First-principles data

[Pt(C3H4N2)2(H2O)2]2+ (solvent: water), square planar, singlet, ligand bound by 2 ring N, protonated at ring N ×2; ligand, in any protonation state: imidazole; B3LYP-D4/C-PCM with no outer waters; length of the O–H bond to the most positive H atom 0.974 Å; zero-point energy 523.8 kJ mol⁻¹; number of atoms coordinated to Pt 4
Sc,P-codoped polar orthorhombic HfO2 (Pca2₁) with 6.25% Sc and 6.25% P on the cation sites, σ = 0, Hf28Sc2P2O64 SQS (one configuration), homogeneous P reversal through P4_2/nmc; r²SCAN+rVV10 (remark: not checked against measurements; the tetragonal structure is distorted); energy of the polarization-reversed state with respect to the starting state, for a fixed dopant arrangement 24.6 meV per formula unit; Ps = ΔP/2 along the c axis 40.0 μC/cm2
amorphous indium gallium oxide with an atomic In:Ga ratio of 1:5, O atom (bonded to 1 In and 2 Ga; 3.60 Å from the defect) at interstitial H (charge -1; as a hydroxyl; nearest metals Ga at 2.4 Å, Ga at 2.5 Å, In at 2.6 Å, Ga at 3.0 Å and Ga at 3.1 Å); r²SCAN (remark: not checked against measurements; a learned potential made the glass; metals trap two of the electrons, and in HSE06 such forms are almost never as stable as charge +1; without the cell's charged background, about 0.2 eV higher per unit of positive charge; with the core hole its sign may differ); O 1s BE shift (initial state only) vs. mean O BE of the defect-free film -0.07 eV; initial-state chemical shift of the O 1s XPS binding energy from the same atom's defect-free value -0.25 eV
SiO2 on the polar faces of 4H-SiC (model 3), Si atom (bonded to 1 H at 1.79 Å and 4 C at 1.89 to 1.93 Å; bonded to the added H; 6.4 Å into the 4H-SiC from the interface at the C face (000-1) of 4H-SiC) at interstitial H (charge -1; 7.0 Å into the 4H-SiC from the interface at the C face (000-1) of 4H-SiC) in a stack; PBEsol ΔSCF on HSE06 geometries (remark: atoms' shifts narrowly missed their lab check; one small model of the interface; the frozen core made Si's shifts 12% too large in test molecules); Si 2p core-level shift relative to the mean binding energy inside defect-free 4H-SiC -0.53 eV; initial-state contribution to the Si 2p core-level shift relative to the mean line position inside defect-free 4H-SiC -0.47 eV; Si 2p CLS, final-state part (ref. mean line inside defect-free 4H-SiC) -0.06 eV
zinc-blende gallium arsenide in F-43m, Pd substituting for Ga, charge -1, spin 1, about C3v symmetry, nucleus: As with 3 Ga at 2.42 to 2.45 Å and 1 Pd at 2.44 Å, 2.44 Å from the atom with the most spin, mean of 3 alike; HSE (remark: the ground state is unsure; sensitive to the k-mesh; the isotropic part lacks core polarization; in a test radical the isotropic part was over 25% off the all-electron value); smallest-magnitude principal value of the ⁷⁵As hyperfine tensor 116 MHz; arsenic-75 hyperfine tensor eigenvalue with the middle absolute value 120 MHz; largest-magnitude principal value of the ⁷⁵As hyperfine tensor 218 MHz
amorphous Zr2Al2O7, reaction Al-O + HCl → Al-Cl + H-O of one molecule with one Al-O bond, at one 1.74 Å bond picked for a low transition state, with the attacked Al bonded to 4 O, and the leaving O to 2 Al and 1 Zr at angles of 115° and 129° to the bond; PBE0-D3(BJ) on r²SCAN+rVV10 geometries (remark: the same calculation in r2SCAN+rVV10 missed its lab check on reaction energies; a learned potential made the glass; other bonds change too; the search is unsure in glasses with a metal; the molecule splits at another bond first; the attacked bond doesn't fully break); overall reaction energy from the free gas molecule and guest-free glass to the product (negative if downhill) -0.21 eV
rhombohedral lithium niobate in R3c, Sc substituting for Nb, Δμi = 0 for all elements, relative to the elemental phases; HSE (remark: a hybrid suits this metal reservoir poorly; not checked against measurements); E_form (EF at midgap) 0.76 eV; preferred defect charge q with the electron chemical potential at mid-gap -2 e; defect formation energy ΔHD,q (q = -2, EF = EV) 5.89 eV
diamond cubic Si in Fd-3m, In on Si's site next to interstitial Ni, charge 0, spin 1/2, about Cs symmetry, nucleus: Si with 4 Si at 2.33 to 2.36 Å, 4.47 Å from the atom with the most spin, mean of 2 alike; PBEsol on HSE06 geometries; local spin population from Voronoi analysis 0.020 electrons